DFT results

| crystal | space group | method | formation energy per atom [eV per atom] |
|---|---|---|---|
| trigonal MgHg5S2Te4 | P3m1 | MACE-MPA-0 (machine-learned potential) | -0.26 |